Computed values

Compound	Symmetry	System	Method	Remark	Result
NdNi2P2	I4/mmm	-	MS-PBEl	doubtful: the cell isn't fully relaxed	electronic DOS in a window of about ±0.2 eV centered on the Fermi energy 0.386 states/eV per atom; spin polarization near the Fermi level 7.98 %; largest atomic spin magnetic moment 2.747 μB
Ba₂Se₃	Cmc2₁, orthorhombic	V_Ba×, supercell size: 30 atoms	BLYP	-	calculated maximum gap around the Fermi energy 1.174 eV; calculated E_LUMO − E_HOMO 1.174 eV
rhombohedral BiFeO₃	R3c, rhombohedral	Be_Bi, site fraction 1/8	mBJ	-	total magnetic moment per cell 1 μB; largest atomic spin magnetic moment 4.002 μB
In₅P₂AsSb₂	Imm2, orthorhombic	(100) slab, d_slab = 8.7 Å	HISS	-	calculated band gap 1.8 eV